GaSb [F-43m, cubic], Ga recoil, coordination 4 Sb, 144-atom box, 0 K, recoil angle ≈3° to [110] and 38° to a PKA-to-neighbor bond vector, impact parameter b = 0.2 Å for Ga 4.3 Å ahead; r2SCAN molecular dynamics (remark: not checked against measurements; from the kinematics of one head-on collision with a free atom); lowest Xe ion impact energy that can deliver the threshold recoil for any residual damage: 8.75 eV; minimum electron kinetic energy to reach the recoil threshold for any residual lattice damage: 209 keV